Calculations on Al at the Ga position (Al_{Ga}) in IGZO (R3m) (ordered host, 1×10²⁰ defects per cm³ in charge state 0) with PBEsol (partly with r2SCAN force constants) + T-matrix and Boltzmann transport (remark: the same calculation in r2SCAN missed its lab check; the real, disordered material conducts heat much less well) yield an average phonon-defect scattering rate at 0.5 THz due to force-constant changes only of 0.00073 ns⁻¹, an average phonon-defect scattering rate at 1 THz due to force-constant changes only of 0.011 ns⁻¹, an average phonon-defect scattering rate at 1.5 THz due to force-constant changes only of 0.057 ns⁻¹, an average phonon-defect scattering rate at 2 THz due to force-constant changes only of 0.25 ns⁻¹, an average phonon-defect scattering rate at 3 THz due to force-constant changes only of 2.8 ns⁻¹ and an average phonon-defect scattering rate at 4 THz due to force-constant changes only of 1.8 ns⁻¹.

With ωB97M-V//ωB97X-D3(BJ), we obtain for gaseous TaH2 (name: tantalum dihydride) (remark: not checked against measurements; a ground state's spin is unsure; not a one-electron transition, so may not be a spectrum's first strong band) an EA_v of 0.82 eV and a VDE (anion) of 0.95 eV.

With r2SCAN+rVV10, we obtain for Mo (single atom) / free-standing pristine 1L GaS (remark: not checked against measurements; the top is a crossing of two electronic states; a trap on the path costs more to leave; the highest hop lies on one face, not in the crossing; assumes that the spin changes freely) a permeation barrier across the sheet, referenced to the landing site of 0.43 eV.

Calculations on the reaction O-H* + acetone → O-(acetone·H)* on amorphous SiO₂ surface with an OH density of 4.1 nm⁻² (supercell area 1.45 nm², p_gas = 10 Pa) with transition-state theory on HSE06-D3(BJ)//r2SCAN+rVV10 (remark: r2SCAN+rVV10 missed its lab check on sticking probabilities; one patch of a glass that a learned potential made; the slab has a lower form) yield an Arrhenius activation energy at 250 °C, relative to the adsorbed state of 1.48 eV, a log k (base 10, k in s⁻¹) for the surface reaction from the adsorbed state at 250 °C of -2.5, a log10 of the back-reaction rate constant in s⁻¹ at 250 °C of 5.3 and a base-10 logarithm of the per-site forward rate in s⁻¹ at 250 °C, assuming no reverse reaction of -5.0.

With DFT (LDA), we obtain for a 5-layer stack of WSe2 in AbA BaB CbC BaB AbA stacking (stacking sequence read from the bottom up, capital letters denote anions) (remark: not checked against measurements) an average electrostatic potential at the atoms of layer 2 relative to those of layer 1 (layers numbered from the bottom) of 14.3 mV, an average electrostatic potential at the atoms of layer 3 relative to those of layer 2 (layers numbered from the bottom) of 61.9 mV, an average electrostatic potential at the atoms of layer 4 relative to those of layer 3 (layers numbered from the bottom) of -61.9 mV and an average electrostatic potential at the atoms of layer 5 relative to those of layer 4 (layers numbered from the bottom) of -14.3 mV.

Calculations on a vacancy of O in monoclinic ZrO2 (P21/c) (charge -1, spin 1/2, on the O site with 4 Zr at a mean 2.21 Å, about C1 symmetry, nucleus: Zr with 6 O at 2.03 to 2.32 Å, 3.31 Å from the atom with the most spin) with DD-PBE0 on HSE06 geometries (remark: hardly checked against measurements for such a metal; the orbital term is left out, and may be large; the isotropic part lacks core polarization) yield an anisotropic component (A∥ − A_iso)/2 of the ⁹¹Zr hyperfine tensor of 3.48 MHz.

With ωB97X-D3(BJ), we obtain for gaseous MoO2(OSi(OSiH3)3)Br a molecular dipole moment of 2.37 D.

With LC-ωPBE-D3(BJ)/SMD//B3LYP-D4 with no outer waters and a literature proton hydration energy, we obtain for C₅H₆N⁺ = C₅H₅N + H⁺ in aqueous solution (ligand, in any protonation state: pyridine) (remark: the same calculation in ωB97M-V/SMD missed its lab check; the method's mean absolute error on like measurements is 3.8 log units) a pKa value at 25 °C of 6.4.